First-principles data

crystal  system  method  remark  result
fluorine-terminated m-HfO2(-111) with a F surface density of 18.3 nm⁻²  ligand transfer F* + CF3COOH → CF3COO* + HF, which hands CF3COO to a top Hf atom (originally bonded to 5 F and 3 O), 1.31 nm² surface cell  HSE06-D3(BJ)//r2SCAN+rVV10  not checked against measurements; the starting site has a lower form; the surface is metastable, as it has a lower form  adsorption energy of the reactant in the initial state, negative when bound -1.17 eV
otherwise clean GaN(10-10)  reaction H2O(g) + Cl* → OH* + HCl(g) (exchange with a surface group; the molecule's H atom bonds to the surface group's Cl atom, and the rest of the molecule stays on the surface) at a surface Ga atom, a neighbouring N bears H, 1.32 nm² cell  ωB97M-V//r2SCAN+rVV10  not checked against measurements  ΔE_ads before reaction (negative if bound) -1.65 eV; reaction energy after desorption of the gaseous product, relative to the separated reactants 1.08 eV
F-covered 4H-SiC(000-1) with one adatom bound to each topmost C  etch step (*Si)3CF + HF(g) → (*Si)2CHF + *SiF (HF breaking the C-Si back bond), 0.98 nm² surface cell  RPBE//r2SCAN+rVV10  not checked against measurements; on the hexagonally stacked one of this polytype's two terraces  energy of adsorption before reaction (negative = favourable) 0.04 eV
bare monoclinic WO3(001)  reaction MeOH → OMe* + H* (dissociative adsorption), 1.08 nm² cell  r2SCAN+rVV10  not checked against measurements  ΔE_ads before reaction (negative if bound) -1.36 eV; ΔE_rxn from the separated reactants to the product -0.26 eV; reaction energy relative to the separated reactants, product at the best site found -0.52 eV
pristine Re(0001) surface  reaction H2 → H* + H* (dissociative adsorption), 1.05 nm² surface cell  rev-vdW-DF2//r2SCAN+rVV10  not checked against measurements  ΔE_ads before reaction (negative if bound) -0.41 eV; ΔE_rxn from the separated reactants to the product -1.41 eV
InF3(01-12)  ligand transfer F* + AlCl(CH3)2 → CH3* + AlFCl(CH3), which hands CH3 to a top In atom (originally bonded to 6 F; already with 1 CH3 in place of as many F), 1.17 nm² cell  ωB97M-V//r2SCAN+rVV10  not checked against measurements  adsorption energy of the reactant in the initial state, negative when bound -2.36 eV; energy of the separated products relative to the separated reactants, in the most stable surface configuration found -0.18 eV
(101) surface of α-cristobalite SiO2 with 4.9 Q³ silanols per nm²  reaction O-SiH2I* + N2O → O-SiHI(OH)* + N2 (oxidant's insertion; following O-H* + SiH2I2 → O-SiH2I* + HI; the grafted Si is bonded to one O of the surface), 1.63 nm² supercell  RPBE//r2SCAN+rVV10  not checked against measurements  pre-reaction adsorption energy (negative = energetically favorable) 0.10 eV; ΔE from infinitely separated reactants to infinitely separated products -3.64 eV; overall reaction energy at the most favourable site found (isolated reactants → isolated products) -3.74 eV; reaction energy ΔE_r before product desorption, referenced to the separated reactants -3.49 eV; energy cost of releasing the product molecule from the surface into the gas phase -0.15 eV
slab of Ge(111) whose top-layer atoms are each capped with one H  etch step Cl2(g) → Cl (on a further Ge) + Cl (on the site's neighbour Ge), with the surface's Ge-Ge and Ge-Ge parted, and Ge-H formed (the first reaction of Cl2 near the Ge-Ge back bond of (*Ge)3GeH), 1.25 nm² surface cell  HSE06-D3(BJ)//r2SCAN+rVV10  not checked against measurements  energy of adsorption before reaction (negative = favourable) -0.26 eV; reaction energy ΔE_r (product relative to isolated reactants) -0.91 eV
otherwise H-terminated Si(110)  reaction SiHCl3(g) → SiHCl2* + Cl* (dissociative adsorption) at two top atoms that face each other across a trough (bare Si and bare Si), 1.25 nm² surface cell  HSE06-D3(BJ)//r2SCAN+rVV10  not checked against measurements  ΔE_ads before reaction (negative if bound) -0.45 eV; ΔE_rxn from the separated reactants to the product -2.43 eV
clean GaP(110)  etch step *GaCl + HCl(g) → *GaCl-Cl + H (on 1 P), where Cl is shared with Ga (HCl splitting its H-Cl bond; once the site has reacted with 1 HCl), 1.25 nm² surface cell  rev-vdW-DF2//r2SCAN+rVV10  not checked against measurements  adsorption energy of the reactant in the initial state, negative when bound -0.67 eV; ΔE from the separated reactants to the product -0.53 eV
AlN(10-10), with one NH2 on each top Al and one H on each top N  etch step *Al + *NH2 + HCl(g) → *Al-Cl + NH3(g) (HCl turning NH2 into NH3; once the site has reacted with 1 HCl), 0.93 nm² cell  HSE06-D3(BJ)//r2SCAN+rVV10  not checked against measurements  energy of adsorption before reaction (negative = favourable) -0.35 eV
fluorinated α-phase Al2O3(0001) with 10.2 F per square nanometre  ligand transfer F* + TiCl4 → Cl* + TiFCl3, which hands Cl to a top Al atom (originally bonded to 2 O and 2 F; already with 2 Cl in place of as many F), 1.37 nm² surface cell  rev-vdW-DF2//r2SCAN+rVV10  not checked against measurements; the starting surface has a lower form  adsorption energy of the reactant in the initial state, negative when bound -0.64 eV
pristine Ti(0001) surface  reaction H2 → H* + H* (dissociative adsorption), 1.19 nm² surface cell  RPBE//r2SCAN+rVV10  not checked against measurements; its electronic state is in doubt; may bind too weakly, as it quenches the slab's magnetism in r2SCAN+rVV10; r2SCAN+rVV10's magnetism here may be an artefact  ΔE_ads before reaction (negative if bound) -0.03 eV
beta-ZrF4 (100)  ligand transfer F* + HBr → Br* + HF, which hands Br to a top Zr atom (originally bonded to 6 F), 1.54 nm² surface cell  HSE06-D3(BJ)//r2SCAN+rVV10  not checked against measurements  adsorption energy of the reactant in the initial state, negative when bound -0.56 eV; ΔE_r from isolated reactants to desorbed products 0.14 eV; ΔE from separated reactants to adsorbed products, prior to desorption -0.24 eV; reaction energy of the product desorption step 0.37 eV
hydroxylated rutile-SnO2(110) carrying 4.7 terminal OH nm⁻² and 4.7 bridging OH nm⁻²  reaction OH* + NH3 → NH2* + H2O (surface group's replacement), 1.29 nm² surface cell  r2SCAN+rVV10  not checked against measurements; sensitive to the slab's thickness  ΔE_ads before reaction (negative if bound) -0.58 eV; energy of the adsorbed products relative to the separated reactants, before desorption -0.21 eV
pristine Al(111) surface  reaction SiH3(NiPr2) → SiH3* + NiPr2* (dissociative adsorption), 1.10 nm² surface cell  RPBE//r2SCAN+rVV10  not checked against measurements  ΔE_ads before reaction (negative if bound) 0.18 eV; ΔE_rxn from the separated reactants to the product 1.28 eV; reaction energy relative to the separated reactants, product at the best site found 0.59 eV
InGaZnO4 (amorphous, OH coverage 6.9 nm⁻²)  reaction O-H* + SnBr4 → O-SnBr3* + HBr (first ligand exchange), 1.16 nm² supercell  r2SCAN+rVV10  not checked against measurements; one patch of a glass that a learned potential made  pre-reaction adsorption energy (negative = energetically favorable) -1.84 eV; overall reaction energy at the most favourable site found (isolated reactants → isolated products) -0.67 eV
bare GaAs(110)  reaction MeOH → OMe* + H* (dissociative adsorption), 1.35 nm² cell  ωB97M-V//r2SCAN+rVV10  not checked against measurements  ΔE_ads before reaction (negative if bound) -1.03 eV; ΔE_rxn from the separated reactants to the product -0.06 eV; reaction energy relative to the separated reactants, product at the best site found -0.53 eV
In2O3 (bixbyite), (111) surface, no adsorbates  ligand transfer O* + MoF6 → O-MoF5* + F*, which hands F to a top In atom (originally bonded to 5 O), 1.78 nm² surface cell  RPBE//r2SCAN+rVV10  not checked against measurements  adsorption energy of the reactant in the initial state, negative when bound -0.13 eV
clean 2-layer Ge/Si(001)-2×1  reaction SiH3CH3(g) → SiH2CH3* + H* (dissociative adsorption) at the two atoms of one dimer (bare Ge and bare Ge), 2.36 nm² surface cell  HSE06-D3(BJ)//r2SCAN+rVV10  not checked against measurements  ΔE_ads before reaction (negative if bound) -0.58 eV; ΔE_rxn from the separated reactants to the product -1.69 eV
bare (110) face of AlAs  reaction Te(C2H5)2(g) → TeC2H5* + C2H5* (dissociative adsorption; TeC2H5 goes to the As atom and C2H5 to the Al atom) at two bonded surface atoms (bare Al and bare As), 1.36 nm² supercell  rev-vdW-DF2//r2SCAN+rVV10  not checked against measurements  pre-reaction adsorption energy (negative = energetically favorable) -1.46 eV; ΔE_rxn (separated reactants → product) -1.56 eV
LaCl3(10-10) facet  ligand transfer Cl* + H(Me2amd) → Me2amd* + HCl (Me2amd = N,N'-dimethylacetamidinate), which hands Me2amd to a top La atom (originally bonded to 8 Cl), 1.96 nm² surface cell  ωB97M-V//r2SCAN+rVV10  not checked against measurements  adsorption energy of the reactant in the initial state, negative when bound -1.56 eV; ΔE_r from isolated reactants to desorbed products 0.46 eV; ΔE from separated reactants to adsorbed products, prior to desorption 0.42 eV; reaction energy of the product desorption step 0.04 eV
clean GaSb(110) surface  etch step HF(g) → F (on 1 Ga) + H (on 1 Sb) (HF splitting its H-F bond, starting over Ga and Sb), 1.58 nm² surface cell  rev-vdW-DF2//r2SCAN+rVV10  not checked against measurements  energy of adsorption before reaction (negative = favourable) -0.39 eV; reaction energy ΔE_r (product relative to isolated reactants) -0.39 eV
bare rutile TiO2(110)  reaction H2 → H* + H* (dissociative adsorption), 1.15 nm² cell  r2SCAN+rVV10  not checked against measurements; sensitive to the slab's thickness  ΔE_ads before reaction (negative if bound) -0.20 eV